Calculated properties

PET-OMAD-S (machine-learned potential) run on Sn₂MgSe₂Te (space group P3m1) finished: lowest optical phonon at the zone centre (negative if imaginary) = 55.86 cm⁻¹
rev-vdW-DF2 run on PbTe (space group P6₃/mmc), -2.4% biaxial strain parallel to (112̄0) finished: lowest optical phonon at the zone centre (negative if imaginary) = 14.72 cm⁻¹
MACE-MPA-0 (machine-learned potential) run on Be₅STe₄ (space group R3m) finished: lowest optical phonon at the zone centre (negative if imaginary) = 44.79 cm⁻¹
DFT-PBEsol run on Ba2Mg3In (space group R-3m), on the lattice of Ba2Mg3Al finished: lowest optical phonon at the zone centre (negative if imaginary) = 82.95 cm⁻¹
DFT-PBEsol run on Na2MgGeSe4 (space group I-4), at 1 GPa (remark: doubtful: it relaxed to a cell whose proportions differ from the given one's by over 8%) finished: lowest optical phonon at the zone centre (negative if imaginary) = 48.50 cm⁻¹
DFT (LDA) run on AlBr2 (space group C2/m) (remark: doubtful: it relaxed to a cell whose proportions differ from the given one's by over 8%) finished: lowest optical phonon at the zone centre (negative if imaginary) = 31.95 cm⁻¹
optPBE-vdW run on HfCr2SiC4 (space group P3m1) finished: lowest optical phonon at the zone centre (negative if imaginary) = 80.95 cm⁻¹
DFT-r2SCAN run on Sr2CdPSb (space group Cmc21), on the lattice of Sr2CdAsSb finished: lowest optical phonon at the zone centre (negative if imaginary) = 51.10 cm⁻¹